First-principles data

bare W(110), reaction Hf(NMe2)4 → C8H23HfN4* + H* (by C-H scission; Hf(NMe2)4 = tetrakis(dimethylamido)hafnium) at a full inhibitor layer of phenol (bound by phenol → C6H5O* + ½ H2; 2.7 per nm²), 1.48 nm² cell
functional: r2SCAN+rVV10
Bader charge of the reacting W atom at the transition state: 0.11 e
Bader charge of the reacting C atom at the transition state: 0.52 e
Bader charge of the reacting H atom at the transition state: -0.34 e

amorphous HfO2 with 6.7 OH/nm², reaction O-[C3H9Si]* + ZnEt2 → O-ZnEt* + [C3H9Si]Et (ZnEt2 = diethylzinc) at a full inhibitor layer of (dimethylamino)trimethylsilane (bound by SiMe3(NMe2) + H* → SiC3H9* + C2H7N; 2.5 per nm²), less one molecule per cell,, surface cell area 1.19 nm²
functional: r2SCAN+rVV10
remark: one patch of a glass that a learned potential made
reacting Si-C distance at the transition state: 2.45 Å
reacting Zn-O distance at the transition state: 2.04 Å
reacting Si-O distance at the transition state: 1.80 Å
reacting Zn-C distance at the transition state: 2.12 Å

(0001)-oriented Ru with a (2×2) superstructure of hcp-bound O (one O per four surface Ru atoms), tetrakis(dimethylamido)hafnium adsorbed on a full inhibitor layer of aniline (bound by aniline → C6H6N* + ½ H2; 4.0 per nm²), surface cell area 1.76 nm²
functional: optB88-vdW//r2SCAN+rVV10
remark: not checked against measurements
molecular adsorption energy (negative if bound): -0.88 eV

a-Si3N4 with 4.3 F/nm² and 4.3 NH/nm², reaction Hf(OtBu)4 → Hf(OtBu)3* + OtBu* (opening one of the surface's Si-N bonds; Hf(OtBu)4 = tetrakis(tert-butoxo)hafnium), cell footprint 1.16 nm², gas pressure set to 10 Pa
functional: transition-state theory on r2SCAN+rVV10
remark: this method missed its lab check on sticking probabilities; a higher saddle may lie on the way; crowded by its periodic images; its edge-sharing tetrahedra may be unusually reactive; one patch of a glass that a learned potential made; the product can fall back, so it assumes a further step that takes 1 s; the slab has a lower form; with estimated vibrations
log10 of the net rate per site in s⁻¹, ignoring competing reactions (150 °C): -6.6
log10 of the net rate per site in s⁻¹, ignoring competing reactions (250 °C): -8.9
log10 of the net rate per site in s⁻¹, ignoring competing reactions (350 °C): -10.4
log10 of the net rate per site in s⁻¹, ignoring competing reactions (450 °C): -11.6

amorphous SiO2 with 4.1 OH/nm², reaction O-H* + Ru(acac)2(CO)2 → O-Ru(acac)(CO)2* + Hacac (Ru(acac)2(CO)2 = bis(acetylacetonato)dicarbonylruthenium) at a full inhibitor layer of (dimethylamino)trimethylsilane (bound by SiMe3(NMe2) + H* → SiC3H9* + C2H7N; 2.8 per nm²), less one molecule per cell,, cell footprint 1.45 nm², gas pressure set to 10 Pa
functional: transition-state theory on optB88-vdW//r2SCAN+rVV10
remark: not checked against measurements; from a constrained structure, not a true saddle; one patch of a glass that a learned potential made; the slab has a lower form; the top may be a constrained point on the way into the layer; with estimated vibrations
log10 of the reverse rate constant in s⁻¹ (250 °C): 11.2
log10 of the reaction probability per collision (250 °C): -8.7

bare TiN(100) slab, reaction ZnEt2 → ZnEt* + Et* (ZnEt2 = diethylzinc) at a full inhibitor layer of butanethiol (bound by BuSH → C4H9S* + ½ H2; 5.6 per nm²), less one molecule per cell,, cell footprint 1.78 nm², gas pressure set to 10 Pa
functional: transition-state theory on optB88-vdW//r2SCAN+rVV10
remark: not checked against measurements; from a constrained structure, not a true saddle; other bonds change too; the inhibitors move aside, over an unknown barrier; the product can fall back, so it assumes a further step that takes 1 s; the reference layer relaxed to a lower form; the top may be a constrained point on the way into the layer; with estimated vibrations
log10 of the net rate per site in s⁻¹, ignoring competing reactions (150 °C): -11.6
log10 of the net rate per site in s⁻¹, ignoring competing reactions (250 °C): -12.0
log10 of the net rate per site in s⁻¹, ignoring competing reactions (350 °C): -12.2

bare Mo(110) slab, reaction [C4H9S]* + MoF6 → F* + [C4H9S]MoF5* at a full inhibitor layer of butanethiol (bound by BuSH → C4H9S* + ½ H2; 5.9 per nm²), surface cell area 1.54 nm²
functional: rev-vdW-DF2//r2SCAN+rVV10
remark: not checked against measurements
reaction energy (from the separated reactants to the adsorbed products): -0.75 eV
reaction energy (from the separated reactants to the separated products): 1.98 eV

bare Cu(111) slab, reaction Hf(NMe2)4 → C8H23HfN4* + H* (by C-H scission; Hf(NMe2)4 = tetrakis(dimethylamido)hafnium) at a full inhibitor layer of butanoic acid (bound by nPrCOOH → C4H7O2* + ½ H2; 6.1 per nm²), less one molecule per cell,, cell footprint 1.48 nm², gas pressure set to 10 Pa
functional: transition-state theory on optB88-vdW//r2SCAN+rVV10
remark: not checked against measurements; an unconfirmed saddle; the inhibitors move aside, over an unknown barrier; with estimated vibrations
Arrhenius activation energy of the reaction from the adsorbed state (250 °C): 2.35 eV
log10 of the rate constant of the reaction from the adsorbed state in s⁻¹ (250 °C): -12.8
log10 of the reaction probability per collision (250 °C): -25.2

a-MoO3 with 4.1 OH/nm² (Mo native oxide model), reaction Hf(NMe2)4 → Hf(NMe2)3* + NMe2* (Hf(NMe2)4 = tetrakis(dimethylamido)hafnium) at a full inhibitor layer of pyridine (bound by pyridine → C5H4N* + H*; 2.0 per nm²), cell footprint 1.46 nm², gas pressure set to 10 Pa
functional: transition-state theory on optB88-vdW//r2SCAN+rVV10
remark: not checked against measurements; a surface atom is drawn up, over an unknown barrier; from a constrained structure, not a true saddle; its electronic state is in doubt; one patch of a glass that a learned potential made; with estimated vibrations
log10 of the rate constant of the reaction from the adsorbed state in s⁻¹ (250 °C): 9.0

clean distorted cubic-phase TaN(100), reaction Ru(acac)3 → Ru(acac)2* + acac* (Ru(acac)3 = tris(acetylacetonato)ruthenium), surface cell area 1.54 nm²
functional: rev-vdW-DF2//r2SCAN+rVV10
remark: r2SCAN+rVV10 missed its lab check on barriers; a structure isn't fully relaxed; from a constrained structure, not a true saddle; its electronic state is in doubt; the ideal slab's distortion is peculiar to this cell
transition-state energy (relative to the separated reactants): -5.51 eV